At the r²SCAN+D3(BJ) level, VHfTaTe₆ (space group R3) shows a net moment of 0.2 μB per atom.
At the r2SCAN level, La4Ru4AlGa (space group C2) (+2.4% biaxial strain in the (100) plane, other dimensions held) shows a density of states within about 0.2 eV of the Fermi level of 0.460 states/eV per atom, an energy relative to the unstrained cell of 13.78 meV/atom and a mean in-plane stress, positive in tension of 3.938 GPa.
According to HSE06, Cd₂Zn₄SSe₅ (space group Cm) has a volume of 24 Å³ per atom.
At the LDA level, RbNaAuBr₄ (space group Pmmm) shows an energy of formation of -1.3 eV per atom.
According to TASK, Mn₃FePt₄ (space group P4/mmm) (using the Mn₃FeCo₄ cell parameters) has a net moment of 2.1 μB per atom.
At the optPBE-vdW level, CoRhBr6 (space group R-3) shows a theoretical band gap of 0.0 eV.
According to OFR2, Co₂AlSi (space group Fm-3m) (AFM, alternating (111) planes) has a volume of 11 Å³ per atom.
According to TM, TiHfN2 (space group R-3m) has a density of states within about 0.2 eV of the Fermi level of 0.395 states/eV per atom and a mean Fermi velocity of 6.471 10⁵ m/s.
According to PBEsol, Pb5Sn2Se2Te5 (space group R3m) has a theoretical smallest direct gap of 0.266 eV.
According to HSE06, wurtzite-derived zinc silicon nitride (under +1.8% shear between [100] and [010]) has an onset of strong absorption (10 per μm) of 6.207 eV, a reflectance at 589 nm of 12.32 %, a refractive index at 589 nm of 2.082, an extinction coefficient at 589 nm of 0.000, a refractive index at 193 nm of 2.708 and an extinction coefficient at 193 nm of 0.208. When ZnSiN2 (Pna21) is measured, the refractive index is 2.18 (film, at 676.4 nm, in the basal plane, TM guided mode, assumed to be n_y).
At the HISS level, RbIBr (space group Cm) (using the CsIBr cell parameters) (remark: doubtful) shows a mean electron mass of 0.48 electron masses.
At the SevenNet-0 (machine-learned potential) level, In₅P₂Sb₃ (space group Immm) shows an energy of formation of 0.0 eV per atom.
According to r2SCAN, KYbO₂ (space group R-3m) (using the RbYbO₂ cell parameters) has a mean electron mass of 0.44 electron masses.
At the rSCAN level, Ca₂HfO₄ (space group I4/mmm) shows a theoretical band gap of 4.1 eV.
At the PBEsol+U level, Tl₄MnPbF₁₂ (space group R-3m) (external pressure of 6 GPa) shows a net moment of 0.2 μB per atom.
According to r²SCAN+rVV10, FePS₄ (space group C2/m) has a mean distance from the S site to its 3 nearest neighbours of 2.260 Å.
At the PBEsol level, Sc₃Fe₂Cu (space group P4/mmm) shows an energy of formation of -0.2 eV per atom.
According to PET-OMat-S (machine-learned potential), FeGa₄ (space group P4/mmm) has an energy of formation of 0.0 eV per atom.
At the PET-MAD-S 1.6 (machine-learned potential) level, InGaB₂As₄ (space group Cm) shows a lowest optical phonon at the zone centre (negative if imaginary) of 60.25 cm⁻¹.
At the PBEsol level, HgZnSeTe (space group Pmm2) (using the CdZnSeTe cell parameters) shows a shear modulus (Hill average) of 18.14 GPa, a Young's modulus (Hill average) of 49.01 GPa, a Poisson's ratio (Hill average) of 0.351, a longitudinal speed of sound in a polycrystal of 3.345 km/s, a transverse speed of sound in a polycrystal of 1.604 km/s and an elastic Debye temperature of 177.2 K.
According to OFR2, Ta₂Sn₃S₆Se₄ (space group P3m1) has a density of states within about 0.4 eV of the Fermi level of 0.280 states/eV per atom.
At the r²SCAN+D3(BJ) level, ZrTiS₄ (space group P2/m) (+1.5% (100) biaxial strain) shows an energy relative to the unstrained cell of 4.730 meV/atom and a mean in-plane stress, positive in tension of 2.506 GPa.
According to r²SCAN+SOC, Au₄Si (space group I4/m) has a volume of 17 Å³ per atom.
At the r2SCAN level, Y2Fe2CGe2 (space group C2/m) shows an energy of formation of -0.6 eV per atom.